Simulation summary

At the MS-PBEl level, AgCuIn (I4/mmm) shows a computed band gap of 0.00 eV.

At the LDA level, Pt₂Co₃Si₅ (P4/mmm) shows a density of states within about 0.2 eV of the Fermi level of 0.646 states/eV per atom.

According to PBEsol, Mg₃Ni (Pm3̄m) has a bulk modulus of 61 GPa.

According to r²SCAN+D3(BJ), Sn₃TiS₈ (P3m1) has a hole mass (harmonic mean over directions) of 1.431 m_e.

According to HSE06+D3(BJ), C₂H₈ClN₅O (P1̄) (uniaxial strain ∥ [001]: -1.5%) (remark: doubtful) has a mean electron mass of 4.42 m_e.

According to PBEsol, MnTiSb2 (P-3m1) (on the lattice of MnHfSb2) has a net moment of 0.94 μB/atom.

At the SCAN+rVV10 level, ordered ZrSi₀.₅Ge₀.₅O₄ (I4̄m2) shows an onset of strong absorption (10 per μm) of 5.585 eV, a reflectance at 589 nm of 11.53 %, a refractive index at 589 nm of 2.028, an extinction coefficient at 589 nm of 0.000, a refractive index at 193 nm of 2.671 and an extinction coefficient at 193 nm of 0.829.

At the HSE06 level, LaPdGaSi (Cmcm) shows a lowest optical phonon at the zone centre (negative if imaginary) of 72.49 cm⁻¹.

At the LDA level, AlOsNbMg (F4̄3m) (remark: without LO-TO splitting) shows a top optical phonon of 367 cm-1.

At the r2SCAN level, InAgIrMg (P4̄3m) shows a density of states within about 0.4 eV of the Fermi level of 0.333 states/eV per atom and an energy relative to the F-43m order of -7.914 meV/atom.

At the LDA level, Ta₂B (I4/mcm) (biaxially strained by +3% in the (001) plane) shows a density of states within about 0.2 eV of the Fermi level of 0.498 states/eV per atom, an energy relative to the unstrained cell of 36.80 meV/atom and a mean in-plane stress, positive in tension of 14.24 GPa.

At the PBEsol level, Cd2HgZnS4 (Cm) shows a hole mass (harmonic mean over directions) of 0.271 m_e and an energy relative to the Pm order with 62% unlike pairs of -5.100 meV/atom.